Q: What does v2-sregTM give for InAlB2P4 (space group I-42m) (remark: doubtful)?
A: The conduction-band effective mass is 0.47 m₀.

Q: What does r²SCAN give for V4CoSe8 (space group C2/m)?
A: The density is 5.887 g/cm³, the mean nearest-neighbour (NN) spacing is 2.455 Å, the a-axis length is 11.50 Å, the b-axis length is 7.175 Å, the unit cell dimension c is 8.393 Å and the interaxial angle β in the conventional cell is 133.2 °.

Task: estimate the DFT-LDA result for ordered PtSe₁.₆Te₀.₄ (space group P3m1) (remark: doubtful: it includes the strain energy of another functional's geometry).
Answer: formation energy from the elements -0.31 eV per atom

Task: estimate the SevenNet-0 (machine-learned potential) result for InAlW₂S₈ (space group Cm).
Answer: mean atomic volume 20.9 Å^3/atom

Task: estimate the HSE result for SnMg₂O₄ (space group Cmc2₁).
Answer: formation energy from the elements -2.28 eV per atom

Q: What does PET-OMAD-S+D3(BJ) (machine-learned potential) give for ordered Mg₀.₁₂₅Zn₀.₈₇₅O (space group Cm) ((100) in-plane biaxial strain of +0.8%)?
A: The E(ε) − E(0) is 0.717 meV atom⁻¹ and the average in-plane stress (σ_xx + σ_yy)/2 (tensile > 0) is 1.256 GPa.

Task: estimate the MACE-MPA-0 (machine-learned potential) result for KYbBr3 (space group Pm-3m) (remark: without LO-TO splitting).
Answer: highest-frequency Γ mode without LO–TO splitting 151 cm^-1

Task: estimate the r²SCAN result for W₃CrC₂N₂ (space group P3m1).
Answer: bulk modulus K 384 GPa

Task: estimate the PBEsol+DMFT result for MnBSn (space group P2₁/m).
Answer: largest lasting magnetic moment of any d shell in the paramagnetic regime 0.910 μ_B, largest instantaneous d-shell moment m_inst 2.189 μ_B and quasiparticle mass renormalization 2.118

Q: What does PET-MAD-S 1.6 (machine-learned potential) give for ScNbRuIn (space group P4mm) (remark: without LO-TO splitting)?
A: The highest-frequency Γ mode without LO–TO splitting is 250 cm^-1.

Task: estimate the r²SCAN result for PbCdSSe (space group R3m).
Answer: formation energy from the elements -0.58 eV per atom

Q: What does GGA-PBEsol give for Rh₄SrP₃ (space group P4/mmm)?
A: The elastic constant C33 is 123.4 GPa, the elastic constant C44 is 47.60 GPa, the Hill-averaged Poisson ratio is 0.274, the aggregate compressional wave velocity V_P is 5.298 km/s, the isotropic aggregate V_S is 2.958 km/s and the Debye temperature from elastic constants is 387.7 K.

Q: What does GGA-PBEsol give for ZnLu₂Si (space group P4/mmm) (remark: doubtful)?
A: The electronic DOS in a window of about ±0.2 eV centered on the Fermi energy is 0.459 states/eV per atom.

Task: estimate the vdW-DF3-opt2 result for NbGaCN (space group P6̄m2).
Answer: formation energy from the elements -0.14 eV per atom

Q: What does MACE-MPA-0 (machine-learned potential) give for Al₅Cu₄Rh (space group C2/m)?
A: The shear modulus (VRH average) is 66.54 GPa, the E_Hill is 169.8 GPa, the Hill-averaged Poisson ratio is 0.276, the aggregate compressional wave velocity V_P is 6.120 km/s, the isotropic aggregate V_S is 3.403 km/s and the Debye temperature from elastic constants is 465.7 K.

Q: What does r²SCAN give for Au₆Pd (space group R3̄m)?
A: The electronic DOS in a window of about ±0.2 eV centered on the Fermi energy is 0.282 states/eV per atom.